OH-terminated amorphous SiO2 (4.1 OH nm⁻²), bis(diethylamino)silane adsorbed, surface cell area 1.45 nm²
functional: transition-state theory on rev-vdW-DF2//r2SCAN+rVV10
remark: not checked against measurements; one patch of a glass that a learned potential made; the reference surface relaxed to a lower form; the slab has a lower form
Arrhenius activation energy of molecular desorption at 250 °C: 1.02 eV
log10(k_des/s⁻¹) for molecular desorption at 150 °C: 7.4
log10(k_des/s⁻¹) for molecular desorption at 250 °C: 9.7
log10(k_des/s⁻¹) for molecular desorption at 350 °C: 11.3
log10(k_des/s⁻¹) for molecular desorption at 450 °C: 12.4

amorphous Si3N4 with 4.3 NH2 and 4.3 NH per nm², bis(ethylbenzene)molybdenum adsorbed on a full inhibitor layer of acetylacetone (enol) (bound by Hacac + NH2* → C5H7O2* + NH3; 3.4 per nm²), 1.16 nm² cell
functional: transition-state theory on HSE06-D3(BJ)//r2SCAN+rVV10
remark: not checked against measurements; one patch of a glass that a learned potential made; the slab has a lower form; with estimated vibrations
Arrhenius activation energy of molecular desorption at 250 °C: 0.72 eV
log10(k_des/s⁻¹) for molecular desorption at 150 °C: 9.8
log10(k_des/s⁻¹) for molecular desorption at 250 °C: 11.5
log10(k_des/s⁻¹) for molecular desorption at 350 °C: 12.6

bare Ru(0001) slab, RuO4 adsorbed on a full inhibitor layer of 1,2,4-triazole (bound by triazole → C2H3N3*; 3.8 per nm²), surface cell area 1.57 nm²
functional: transition-state theory on r2SCAN+rVV10
remark: not checked against measurements; with estimated vibrations
Arrhenius activation energy of molecular desorption at 250 °C: 2.86 eV
log10(ν_des / s⁻¹) for desorption of the intact molecule at 250 °C: 17.2
log10(k_des/s⁻¹) for molecular desorption at 150 °C: -16.9
log10(k_des/s⁻¹) for molecular desorption at 250 °C: -10.3
log10(k_des/s⁻¹) for molecular desorption at 350 °C: -5.9

bare W(110), bis(tert-butylimido)bis(dimethylamido)molybdenum adsorbed on a full inhibitor layer of aniline (bound by aniline → C6H6N* + ½ H2; 2.0 per nm²), less one molecule per cell,, 1.48 nm² cell
functional: transition-state theory on rev-vdW-DF2//r2SCAN+rVV10
remark: not checked against measurements; with estimated vibrations
Arrhenius activation energy of molecular desorption at 250 °C: 2.14 eV
log10(k_des/s⁻¹) for molecular desorption at 150 °C: -1.9
log10(k_des/s⁻¹) for molecular desorption at 250 °C: 2.9
log10(k_des/s⁻¹) for molecular desorption at 350 °C: 6.2

clean TiN(100), (2,4-dimethylpentadienyl)(ethylcyclopentadienyl)ruthenium adsorbed on a full inhibitor layer of 3-hexyne (bound by hexyne → C6H9* + ½ H2; 2.8 per nm²), surface cell area 1.78 nm²
functional: transition-state theory on r2SCAN+rVV10
remark: not checked against measurements; with estimated vibrations
Arrhenius activation energy of molecular desorption at 250 °C: 0.74 eV
log10(ν_des / s⁻¹) for desorption of the intact molecule at 250 °C: 18.9
log10(k_des/s⁻¹) for molecular desorption at 150 °C: 10.0
log10(k_des/s⁻¹) for molecular desorption at 250 °C: 11.8
log10(k_des/s⁻¹) for molecular desorption at 350 °C: 12.9

OH-terminated amorphous HfO2 (6.7 OH nm⁻²), tricarbonyl(trimethylenemethane)ruthenium adsorbed on a full inhibitor layer of bis(dimethylamino)dimethylsilane (bound by SiMe2(NMe2)2 + H* → SiC4H12N* + C2H7N; 1.7 per nm²), less one molecule per cell,, surface cell area 1.19 nm²
functional: transition-state theory on HSE06-D3(BJ)//r2SCAN+rVV10
remark: not checked against measurements; one patch of a glass that a learned potential made; with estimated vibrations
Arrhenius activation energy of molecular desorption at 250 °C: 1.04 eV
log10(k_des/s⁻¹) for molecular desorption at 150 °C: 4.7
log10(k_des/s⁻¹) for molecular desorption at 250 °C: 7.1
log10(k_des/s⁻¹) for molecular desorption at 350 °C: 8.7

bare Cu(111), tetrakis(dimethylamido)hafnium adsorbed on a full inhibitor layer of (dimethylamino)dimethyl(octyl)silane (bound by SiMe2(nOct)(NMe2) → SiC12H28N* + ½ H2; 1.3 per nm²), less one molecule per cell,, 1.48 nm² cell
functional: transition-state theory on r2SCAN+rVV10
remark: not checked against measurements; with estimated vibrations
Arrhenius activation energy of molecular desorption at 250 °C: 1.47 eV
log10(ν_des / s⁻¹) for desorption of the intact molecule at 250 °C: 22.3
log10(k_des/s⁻¹) for molecular desorption at 150 °C: 4.8
log10(k_des/s⁻¹) for molecular desorption at 250 °C: 8.1
log10(k_des/s⁻¹) for molecular desorption at 350 °C: 10.4

AlN(0001) with a mixed 3:1 NH2:NH3 termination, one group on every top Al atom, pyridine adsorbed, surface cell area 1.00 nm²
functional: transition-state theory on r2SCAN+rVV10
remark: not checked against measurements; the polar slab has an unscreened field
Arrhenius activation energy of molecular desorption at 250 °C: 0.42 eV
log10(ν_des / s⁻¹) for desorption of the intact molecule at 250 °C: 15.8
log10(k_des/s⁻¹) for molecular desorption at 150 °C: 10.8
log10(k_des/s⁻¹) for molecular desorption at 250 °C: 11.8
log10(k_des/s⁻¹) for molecular desorption at 350 °C: 12.4
log10(k_des/s⁻¹) for molecular desorption at 450 °C: 12.9

OH-terminated amorphous TiO2 (4.1 OH nm⁻²), H2 adsorbed on a full inhibitor layer of butanethiol (bound by BuSH + OH* → C4H9S* + H2O; 2.7 per nm²), surface cell area 1.46 nm²
functional: transition-state theory on r2SCAN+rVV10
remark: this method missed its lab check on layers' densities and losses; one patch of a glass that a learned potential made
Arrhenius activation energy of molecular desorption at 250 °C: 0.01 eV
log10(ν_des / s⁻¹) for desorption of the intact molecule at 250 °C: 12.9
log10(k_des/s⁻¹) for molecular desorption at 150 °C: 12.8
log10(k_des/s⁻¹) for molecular desorption at 250 °C: 12.8
log10(k_des/s⁻¹) for molecular desorption at 350 °C: 12.8
log10(k_des/s⁻¹) for molecular desorption at 450 °C: 12.8

amorphous Al2O3 with 7.2 OH per nm², isopropoxodimethylaluminium adsorbed on a full inhibitor layer of (dimethylamino)trimethylsilane (bound by SiMe3(NMe2) + H* → SiC3H9* + C2H7N; 2.7 per nm²), 1.11 nm² cell
functional: transition-state theory on HSE06-D3(BJ)//r2SCAN+rVV10
remark: not checked against measurements; one patch of a glass that a learned potential made; the slab has a lower form; with estimated vibrations
Arrhenius activation energy of molecular desorption at 250 °C: 1.23 eV
log10(k_des/s⁻¹) for molecular desorption at 150 °C: 8.5
log10(k_des/s⁻¹) for molecular desorption at 250 °C: 11.3

bare Mo(110) slab, Mo(CO)6 adsorbed on a full inhibitor layer of 2,2,6,6-tetramethyl-3,5-heptanedione (enol) (bound by Hthd → C11H19O2* + ½ H2; 1.3 per nm²), less one molecule per cell,, surface cell area 1.54 nm²
functional: transition-state theory on r2SCAN+rVV10
remark: not checked against measurements; the adsorbed molecule has taken so much charge that it has all but reacted; with estimated vibrations
Arrhenius activation energy of molecular desorption at 250 °C: 5.50 eV
log10(ν_des / s⁻¹) for desorption of the intact molecule at 250 °C: 20.5
log10(k_des/s⁻¹) for molecular desorption at 150 °C: -44.9
log10(k_des/s⁻¹) for molecular desorption at 250 °C: -32.4
log10(k_des/s⁻¹) for molecular desorption at 350 °C: -23.9